PBEsol gives Re9Al8Si10 in I4mm, no. 107 a bulk modulus of 225 GPa.
r2SCAN predicts that Ag12Ge6OS12 in P1, no. 1 has a net moment of 0.00 μB/atom.
r2SCAN predicts that YZr2O5Cl in P21/c, no. 14 has a net moment of 0.00 μB/atom.
r2SCAN gives a (2 1 1) slab of pyrochlore Y2Ge2O7 in Fd-3m, no. 227 an ionization energy of 6.04 eV.
r2SCAN gives YWN3 in Ia-3 a density of 7.81 g/cm³, an energy above competing phases of 53 meV/atom and a cohesive energy of 6.46 eV/atom.
r2SCAN gives Pt2SbTe3 in R-3, no. 148 a volume of 24.1 Å³/atom.
HSE06 gives Li2O in Fm-3m a calculated least direct gap of 7.10 eV.
r2SCAN predicts that NaPb in P4/mmm, no. 123 has a net moment of 0.00 μB/atom.
r2SCAN gives Cs3AsO in Cm, no. 8 a volume of 36.0 Å³/atom.
r2SCAN predicts that a neutral N vacancy in ScHf4N5 in R-3m has a change of the net moment by a vacancy of 0.00 μB.
r2SCAN gives a (1 1 2) slab of HfGaAlGe in I-4m2, no. 119 a work function of 4.37 eV.
r2SCAN gives the (110) surface of potarite (PdHg) in P4/mmm a work function of 4.40 eV.
the study of a defect (r2SCAN, against HSE06's band edges, with one trapped carrier's self-interaction removed) gives H_i in NaGaGeO4 in I-4, no. 82 a defect's formation energy in mid-gap, under the growth that favours it of 0.22 eV.
HSE06 predicts that SiS2 in I-42d has an energy of formation of -0.74 eV/atom. Experiment gives SiS2 (Ibam) a formation enthalpy of -250.6 kJ/mol, or -0.8658 eV/atom (298 K).
r2SCAN gives CaMgBe4N4 in P-3m1, no. 164 a bulk modulus of 181 GPa.
r2SCAN predicts that CaNb3O6 in Immm, no. 71 has a bulk modulus of 184 GPa.
r2SCAN gives a (0001) slab of Ca5Bi2Mg2TeI6 in P3m1, no. 156 a surface energy of 0.02 J/m2.
HSE06 predicts that 2H-CuInO2 in P63/mmc has a calculated least direct gap of 2.65 eV, a density of 6.37 g/cm³ and an energy above competing phases of -9 meV/atom.
r2SCAN predicts that NiIr2Ge6 in Immm, no. 71 has a volume of 16.6 Å³/atom.
r2SCAN+rVV10 predicts that neutral V_W in CsW3S7 in C2, no. 5 has a change of the net moment by a vacancy of 0.00 μB.
r2SCAN predicts that Ru3Pt in R-3m, no. 166 has a density of 14.81 g/cm³, an energy above competing phases of 32 meV/atom and a states at Fermi level of 1.09 per eV per atom.
r2SCANh gives Th2MgZnAs2N2 in P-4m2 a volume of 19.5 Å³/atom.
r2SCAN+rVV10 predicts that Li2Cu8Sn3 in P-3m1, no. 164 has a density of 7.82 g/cm³, a cohesive energy of 3.65 eV/atom and a states at Fermi level of 0.259 per eV per atom.
a calculation of effective masses (r2SCAN on HSE06's structure, without spin-orbit coupling) gives ordered LiGa0.8Al2.2O2N2 in Pmc21, no. 26 a holes' least distance to the next band, among the states near their edge of 0.03 eV, a hole mass in the lightest direction of 0.44 mₑ and a holes' distance to the next band at their edge of 0.09 eV.